| crystal | symmetry | method | remark | ΔH_mix relative to CdNi2O4 (I41/amd) and ZnNi2O4 (I41/amd) [meV atom⁻¹] |
|---|---|---|---|---|
| ordered Zn0.5Cd0.5Ni2O4 | I-4m2, tetragonal | CHGNet 0.3.0 (machine-learned potential) | doubtful: the cell and its end members may not have kept one structure | 3.935 |